Q: What does r2SCAN+rVV10 give for C10H13N3O7 (P21)?
A: The E_f is -0.3 eV atom⁻¹.

Task: estimate the r2SCAN result for Er2NdNa3S6 (C2/m).
Answer: E_f -2.1 eV atom⁻¹

Task: estimate the r2SCAN+rVV10 result for C22H18Cr2HgO10 (P-1).
Answer: E_f -0.4 eV atom⁻¹

Q: What does r2SCAN give for KBrO2F2 (Cmcm)?
A: The E_f is -1.1 eV atom⁻¹.